DFT results

We ran r2SCAN+U+rVV10 on Cs₂MnPdCl₆ in Cmcm, #63 and found that its magnetic moment is 0.0 μB/atom. When KMn2Cl6 in I-42m is calculated with r2SCAN+U, the magnetic moment is 1.0 μB/atom. We ran r2SCAN+U on RbCuFeF₇ in C2, #5 and found that its magnetic moment is 0.0 μB/atom. When Gd₂AgO₄ in Cmce, #64 is calculated with DFT (r2SCAN), the magnetic moment is 0.0 μB/atom.